PBE run on WGeSi (space group #63), Sn_Si defect, 1/12 substitution finished: ΔE_sub = 1.70 eV
r2SCAN run on L12 TaCo3 (space group #221), Zr_Ta defect, 1/8 substitution finished: ΔE_sub = 0.44 eV
r²SCAN+D4 run on MgO (space group Fm-3m), F substituting for O, 1 in 16 finished: ΔE_sub = 3.48 eV
PBEsol run on Cu2GaInO4 (space group #164), Cd_In defect, 1/4 substitution finished: ΔE_sub = 1.92 eV